DFT results

## C30H10O2N10S12 [P-1], (102) surface
r²SCAN+rVV10 results
surface energy per unit area: 0.2 J m⁻²

## Nd2 O10 V3(001) [I4/mmm]
DFT-r2SCAN results
surface energy per unit area: 0.0 J m⁻²

## In2 S1 Se2(110) [Cc]
r²SCAN+rVV10 results
remark: may be polar
surface energy per unit area: 0.6 J m⁻²

## calciborite (CaB2O4) [Pccn], (010) surface plane
DFT-r2SCAN results
surface energy per unit area: 0.4 J m⁻²

## Mn1 O3 Si1(11-23) [R-3]
r²SCAN+U results
surface energy per unit area: 0.9 J m⁻²

## B2 Be1 C3 Mg2(120) [Amm2]
r²SCAN+rVV10 results
surface energy per unit area: 1.1 J m⁻²

## Fe6 Mn2 Ta1(11-23) [R-3]
DFT-r2SCAN results
surface energy per unit area: 2.2 J m⁻²

## ordered Rb0.5Li0.5NO3(100) [P-42_1m]
DFT-r2SCAN results
surface energy per unit area: 0.1 J m⁻²

## Ga1 Se1(130) [I-4]
r²SCAN+rVV10 results
surface energy per unit area: 0.6 J m⁻²

## Pt3 Th1(221) [Pm-3m]
DFT-r2SCAN results
surface energy per unit area: 1.5 J m⁻²

## Mo3Mn [P4/mmm], (118) surface
DFT-r2SCAN results
surface energy per unit area: 2.8 J m⁻²

## As1 Cd3 Cr8 In1 S12 Se3(001) [Pm]
DFT-r2SCAN results
remark: may be polar
surface energy per unit area: 0.8 J m⁻²